Simulation summary

Zr2As3Se (space group P4mm) by PBEsol => density of states within about 0.2 eV of the Fermi energy 0.217 states/eV per atom
Ca6GaN5 (space group P6_3/mcm) by r2SCAN+D3(BJ) => ΔEf -1.04 eV/atom
ordered In0.25Ga0.25Al0.5P (space group P-42m) by MACE-MPA-0+D3(BJ) (machine-learned potential) => ΔEf -0.42 eV/atom
Bi2TiAlO6 (space group P4/mmm) by SevenNet-l3i5 (machine-learned potential) => lowest zone-center optical phonon frequency (negative if imaginary) -198.4 1/cm
SrTiO3 (space group R3m), on the lattice of BaTiO3 by GW (G₀W₀@PBE) => calculated VBM–CBM gap 4.20 eV [expt.: unstrained SrTiO3 (perovskite, Pm-3m): band gap = 3.1 eV (indirect)]
ordered In0.5Al0.5GaAsBi (space group Pm), [001]–[010] shear strain: +3.6% by PET-OMat-S+D3(BJ) (machine-learned potential) => energy difference ΔE with respect to the unstrained lattice 2.577 meV atom⁻¹, shear stress 0.841 GPa
Ti2PtPdSi4 (space group Pm), -2% axial strain in the [010] direction by PBE => volume 14.9 Å3/atom
TiSnS4 (space group Imma), +2% axial strain in the [100] direction by PBE => first-shell Ti bond distance (max.) 2.489 angstrom, mean transverse strain ε_trans -0.446 %
cubic perovskite barium zirconate by HSE06 => calculated VBM–CBM gap 4.62 eV [expt.: band gap = 5.3 eV (cubic perovskite)]
CsAuSe (space group Cmcm) by PBE0@PBE => calculated VBM–CBM gap 3.24 eV
PbI2 (lead(II) iodide), freestanding sheet, in-plane εxx = εyy = +1% by PBE0@PBE => E_vac − E_VBM 7.20 eV
Ga3P2As (space group P3m1), +4.5% shear strain between [11-20] and [0001] by GLLB-SC => hole conductivity effective mass (directional harmonic mean) 0.215 m0
Zr2CN (space group R-3m) by LDA (remark: doubtful: it includes the strain energy of another functional's geometry) => ΔE vs. P3m1 order -13.36 meV atom⁻¹
Sr3TeO6 (space group R-3) by CHGNet 0.3.0 (machine-learned potential) => lowest zone-center optical phonon frequency (negative if imaginary) 75.28 1/cm
ordered AlAs0.25Sb0.75 (space group Cmmm) by PBEsol => calculated VBM–CBM gap 0.00 eV
wurtzite gallium phosphide by GFN1-xTB (tight binding) => elastic stiffness coefficient c44 31.51 GPa, Poisson's ratio (Hill) 0.264, Vickers hardness predicted by an empirical model 5.843 GPa, polycrystalline P-wave velocity 5.704 km/s, shear sound speed (polycrystalline) 3.230 km/s, Debye temperature from elastic constants 378.6 K [expt.: GaP (F-43m): microindentation hardness = 9.2 GPa (300 K), longitudinal speed of sound = 6.32 km/s (298 K), transverse speed of sound = 3.75 km/s; GaP (zincblende, F-43m): Poisson's ratio = 0.307, Debye temperature = 445 K]